| crystal | symmetry | system | theory | remark | result |
|---|---|---|---|---|---|
| Ga6BAs7 | R3m | - | PET-MAD-S 1.6 (machine-learned potential) | - | lowest optical phonon at the zone centre (negative if imaginary) 36.80 cm⁻¹ |
| AgGaTe2 | R-3m | - | HSE06 | - | density of states within about 0.2 eV of the Fermi level 0.430 states/eV per atom; mean Fermi velocity 6.309 10⁵ m/s |
| double perovskite Ba2ScNbO6 | Fm-3m | - | HSE06 | - | calculated band gap 4.20 eV |
| GaAlP2 | C2/m | at 1 GPa | PET-OMat-S (machine-learned potential) | - | volume 20.9 Å³/atom |
| Ag2AuSn2 | P3m1 | - | r2SCAN+SOC | - | volume 22.0 Å³/atom |
| MgCd2Hg2Se5 | I-4m2 | -3.6% uniaxial strain along [110] | TASK | - | calculated band gap 0.99 eV |
| TiIr5P | P4/mmm | - | LDA (VWN) | - | density of states within about 0.2 eV of the Fermi level 0.521 states/eV per atom |
| Sn3WS6Se2 | P3m1 | - | rVV10 | - | density of states within about 0.4 eV of the Fermi level 0.237 states/eV per atom; shear modulus (Hill average) 20.30 GPa; Young's modulus (Hill average) 51.73 GPa; elastic constant C11 116.4 GPa; elastic constant C12 35.14 GPa; elastic constant C13 14.54 GPa |
| ScAl2Ga2N5 | R3m | - | r2SCAN | doubtful | mean electron mass 1.66 m_e |
| Y3PdIn2Al3 | P-62m | - | SevenNet-l3i5 (machine-learned potential) | - | volume 22.1 Å³/atom |
| TiPt2 | Immm | - | r2SCAN+SOC | - | volume 15.2 Å³/atom |
| CsK4CuO2S | P4/mmm | - | evGW0@r2SCAN | - | calculated band gap 2.89 eV |